Zn3Ga2Al [P63/mmc] by r²SCAN → plasma frequency 9.85 eV, rms Fermi velocity 13.6 ×10⁵ m/s, resistivity times mean free path 7.45 ×10⁻¹⁶ Ω m², lowest plasma frequency 9.40 eV, highest plasma frequency 10.69 eV, resistivity times mean free path along best axis 7.32 ×10⁻¹⁶ Ω m²
Pd₂Pt₄Sb [P1, No. 1] by r²SCAN → plasma frequency 2.70 eV, rms Fermi velocity 2.33 ×10⁵ m/s, resistivity times mean free path 18.4 ×10⁻¹⁶ Ω m², lowest plasma frequency 2.32 eV, highest plasma frequency 3.08 eV, resistivity times mean free path along best axis 15.5 ×10⁻¹⁶ Ω m²
CaAu₁₁Ge [C2/m, No. 12] by r²SCAN → plasma frequency 4.83 eV, rms Fermi velocity 7.60 ×10⁵ m/s, resistivity times mean free path 17.0 ×10⁻¹⁶ Ω m², lowest plasma frequency 4.58 eV, highest plasma frequency 5.20 eV, resistivity times mean free path along best axis 15.4 ×10⁻¹⁶ Ω m²
LaPd₂Au₁₀ [Fmmm, No. 69] by r²SCAN → plasma frequency 4.39 eV, rms Fermi velocity 6.52 ×10⁵ m/s, resistivity times mean free path 18.0 ×10⁻¹⁶ Ω m², lowest plasma frequency 3.50 eV, highest plasma frequency 4.91 eV, resistivity times mean free path along best axis 14.5 ×10⁻¹⁶ Ω m²
SrPd4P2 [P42/mnm] by r²SCAN → plasma frequency 3.54 eV, rms Fermi velocity 4.10 ×10⁵ m/s, resistivity times mean free path 17.9 ×10⁻¹⁶ Ω m², lowest plasma frequency 3.01 eV, highest plasma frequency 4.42 eV, resistivity times mean free path along best axis 12.3 ×10⁻¹⁶ Ω m²
BaSr2LaSe4 [P2/m] by r²SCAN+rVV10 → plasma frequency 2.97 eV, rms Fermi velocity 6.03 ×10⁵ m/s, resistivity times mean free path 33.8 ×10⁻¹⁶ Ω m², lowest plasma frequency 2.80 eV, highest plasma frequency 3.09 eV, resistivity times mean free path along best axis 31.7 ×10⁻¹⁶ Ω m²
ScCo₃GeC [P6/mmm, No. 191] by r²SCAN → plasma frequency 2.75 eV, rms Fermi velocity 3.71 ×10⁵ m/s, resistivity times mean free path 24.8 ×10⁻¹⁶ Ω m², lowest plasma frequency 2.10 eV, highest plasma frequency 3.73 eV, resistivity times mean free path along best axis 14.5 ×10⁻¹⁶ Ω m²
Sc₁₂AgAl₃ [P4/mmm, No. 123] by r²SCAN → plasma frequency 2.21 eV, rms Fermi velocity 2.17 ×10⁵ m/s, resistivity times mean free path 24.7 ×10⁻¹⁶ Ω m², lowest plasma frequency 1.81 eV, highest plasma frequency 2.38 eV, resistivity times mean free path along best axis 21.5 ×10⁻¹⁶ Ω m²
Sr₄Ga₂Bi₅ [P2/m, No. 10] by r²SCAN+rVV10 → plasma frequency 3.28 eV, rms Fermi velocity 6.23 ×10⁵ m/s, resistivity times mean free path 30.9 ×10⁻¹⁶ Ω m², lowest plasma frequency 2.70 eV, highest plasma frequency 3.76 eV, resistivity times mean free path along best axis 26.1 ×10⁻¹⁶ Ω m²
CaCu2In4 [Pnma] by r²SCAN → plasma frequency 4.20 eV, rms Fermi velocity 6.67 ×10⁵ m/s, resistivity times mean free path 20.5 ×10⁻¹⁶ Ω m², lowest plasma frequency 2.46 eV, highest plasma frequency 5.72 eV, resistivity times mean free path along best axis 11.6 ×10⁻¹⁶ Ω m²
UPtSn [P-62m, No. 189] by r²SCAN → plasma frequency 1.82 eV, rms Fermi velocity 2.41 ×10⁵ m/s, resistivity times mean free path 37.5 ×10⁻¹⁶ Ω m², lowest plasma frequency 1.77 eV, highest plasma frequency 1.92 eV, resistivity times mean free path along best axis 31.4 ×10⁻¹⁶ Ω m²
Pd7AuSe2 [I4/mmm] by r²SCAN → plasma frequency 4.11 eV, rms Fermi velocity 3.75 ×10⁵ m/s, resistivity times mean free path 13.1 ×10⁻¹⁶ Ω m², lowest plasma frequency 3.69 eV, highest plasma frequency 4.84 eV, resistivity times mean free path along best axis 11.5 ×10⁻¹⁶ Ω m²
Ba₃CrS₅ [P6₃/mcm, No. 193] by r²SCAN+rVV10 → plasma frequency 2.64 eV, rms Fermi velocity 10.0 ×10⁵ m/s, resistivity times mean free path 70.3 ×10⁻¹⁶ Ω m², lowest plasma frequency 0.03 eV, highest plasma frequency 4.58 eV, resistivity times mean free path along best axis 23.4 ×10⁻¹⁶ Ω m²
ZrNb₃ [Cmcm, No. 63] by r²SCAN → plasma frequency 5.33 eV, rms Fermi velocity 4.03 ×10⁵ m/s, resistivity times mean free path 7.72 ×10⁻¹⁶ Ω m², lowest plasma frequency 5.15 eV, highest plasma frequency 5.56 eV, resistivity times mean free path along best axis 7.05 ×10⁻¹⁶ Ω m²
ordered Zr₀.₂₅Ti₀.₇₅N [Cmmm, No. 65] by r²SCAN → plasma frequency 7.09 eV, rms Fermi velocity 6.93 ×10⁵ m/s, resistivity times mean free path 6.99 ×10⁻¹⁶ Ω m², lowest plasma frequency 7.01 eV, highest plasma frequency 7.14 eV, resistivity times mean free path along best axis 6.89 ×10⁻¹⁶ Ω m²
MoNi₁₅Al₄ [P4/mmm, No. 123] by r²SCAN → plasma frequency 2.36 eV, rms Fermi velocity 2.26 ×10⁵ m/s, resistivity times mean free path 23.7 ×10⁻¹⁶ Ω m², lowest plasma frequency 1.26 eV, highest plasma frequency 2.74 eV, resistivity times mean free path along best axis 17.6 ×10⁻¹⁶ Ω m²
Sc₂MnNiGa₄ [Amm2, No. 38] by r²SCAN → plasma frequency 2.70 eV, rms Fermi velocity 3.86 ×10⁵ m/s, resistivity times mean free path 28.5 ×10⁻¹⁶ Ω m², lowest plasma frequency 1.47 eV, highest plasma frequency 3.14 eV, resistivity times mean free path along best axis 21.4 ×10⁻¹⁶ Ω m²
YMg₁₅ [P-6m2, No. 187] by r²SCAN → plasma frequency 4.25 eV, rms Fermi velocity 6.09 ×10⁵ m/s, resistivity times mean free path 18.7 ×10⁻¹⁶ Ω m², lowest plasma frequency 2.94 eV, highest plasma frequency 4.77 eV, resistivity times mean free path along best axis 15.3 ×10⁻¹⁶ Ω m²
YAu2Ga3 [C2/m] by r²SCAN → plasma frequency 4.39 eV, rms Fermi velocity 6.39 ×10⁵ m/s, resistivity times mean free path 17.1 ×10⁻¹⁶ Ω m², lowest plasma frequency 3.24 eV, highest plasma frequency 5.59 eV, resistivity times mean free path along best axis 11.0 ×10⁻¹⁶ Ω m²
Ba₂LaTi₂O₇ [I4/mmm, No. 139] by r²SCAN+U → plasma frequency 1.48 eV, rms Fermi velocity 3.62 ×10⁵ m/s, resistivity times mean free path 81.6 ×10⁻¹⁶ Ω m², lowest plasma frequency 0.02 eV, highest plasma frequency 1.81 eV, resistivity times mean free path along best axis 54.4 ×10⁻¹⁶ Ω m²
MgPt₅Si [P4/mmm, No. 123] by r²SCAN → plasma frequency 5.32 eV, rms Fermi velocity 5.31 ×10⁵ m/s, resistivity times mean free path 10.3 ×10⁻¹⁶ Ω m², lowest plasma frequency 5.22 eV, highest plasma frequency 5.37 eV, resistivity times mean free path along best axis 10.1 ×10⁻¹⁶ Ω m²
YCuP2 [P4/nmm] by r²SCAN → plasma frequency 5.26 eV, rms Fermi velocity 9.86 ×10⁵ m/s, resistivity times mean free path 19.3 ×10⁻¹⁶ Ω m², lowest plasma frequency 1.20 eV, highest plasma frequency 6.38 eV, resistivity times mean free path along best axis 13.1 ×10⁻¹⁶ Ω m²
Cs₂Rb₄Au₂O [I4/mmm, No. 139] by r²SCAN → plasma frequency 2.16 eV, rms Fermi velocity 3.30 ×10⁵ m/s, resistivity times mean free path 37.4 ×10⁻¹⁶ Ω m², lowest plasma frequency 2.08 eV, highest plasma frequency 2.20 eV, resistivity times mean free path along best axis 35.7 ×10⁻¹⁶ Ω m²
Hf4Ru5Sn [P4/mmm] by r²SCAN → plasma frequency 2.83 eV, rms Fermi velocity 6.28 ×10⁵ m/s, resistivity times mean free path 41.6 ×10⁻¹⁶ Ω m², lowest plasma frequency 0.77 eV, highest plasma frequency 3.42 eV, resistivity times mean free path along best axis 28.5 ×10⁻¹⁶ Ω m²
BaPt4Zn6 [P-6m2] by r²SCAN → plasma frequency 3.94 eV, rms Fermi velocity 5.36 ×10⁵ m/s, resistivity times mean free path 18.9 ×10⁻¹⁶ Ω m², lowest plasma frequency 3.22 eV, highest plasma frequency 5.07 eV, resistivity times mean free path along best axis 12.4 ×10⁻¹⁶ Ω m²
YNi₂Sn₂ [P4/nmm, No. 129] by r²SCAN → plasma frequency 4.77 eV, rms Fermi velocity 5.70 ×10⁵ m/s, resistivity times mean free path 12.8 ×10⁻¹⁶ Ω m², lowest plasma frequency 4.38 eV, highest plasma frequency 4.95 eV, resistivity times mean free path along best axis 11.5 ×10⁻¹⁶ Ω m²
Pd₅CuSb [P4/mmm, No. 123] by r²SCAN → plasma frequency 5.51 eV, rms Fermi velocity 6.04 ×10⁵ m/s, resistivity times mean free path 11.2 ×10⁻¹⁶ Ω m², lowest plasma frequency 5.12 eV, highest plasma frequency 6.22 eV, resistivity times mean free path along best axis 9.21 ×10⁻¹⁶ Ω m²
BaGa₂Ge₂ [P-3m1, No. 164] by r²SCAN → plasma frequency 2.26 eV, rms Fermi velocity 5.60 ×10⁵ m/s, resistivity times mean free path 58.0 ×10⁻¹⁶ Ω m², lowest plasma frequency 1.75 eV, highest plasma frequency 2.48 eV, resistivity times mean free path along best axis 50.4 ×10⁻¹⁶ Ω m²
Sc₃NiPd₂Al₃ [P-62m, No. 189] by r²SCAN → plasma frequency 4.35 eV, rms Fermi velocity 4.18 ×10⁵ m/s, resistivity times mean free path 11.9 ×10⁻¹⁶ Ω m², lowest plasma frequency 3.63 eV, highest plasma frequency 5.52 eV, resistivity times mean free path along best axis 7.64 ×10⁻¹⁶ Ω m²
NbV₄Sn [F-43m, No. 216] by r²SCAN → plasma frequency 3.42 eV, rms Fermi velocity 2.20 ×10⁵ m/s, resistivity times mean free path 10.6 ×10⁻¹⁶ Ω m², spin polarisation of current -15 %
CoPd₃ [R-3m, No. 166] by r²SCAN → plasma frequency 6.35 eV, rms Fermi velocity 5.00 ×10⁵ m/s, resistivity times mean free path 7.33 ×10⁻¹⁶ Ω m², lowest plasma frequency 5.03 eV, highest plasma frequency 6.91 eV, resistivity times mean free path along best axis 5.91 ×10⁻¹⁶ Ω m²
Sr₆Pd₂O [P2₁/c, No. 14] by r²SCAN → plasma frequency 1.71 eV, rms Fermi velocity 3.32 ×10⁵ m/s, resistivity times mean free path 60.4 ×10⁻¹⁶ Ω m², lowest plasma frequency 1.58 eV, highest plasma frequency 1.89 eV, resistivity times mean free path along best axis 50.8 ×10⁻¹⁶ Ω m²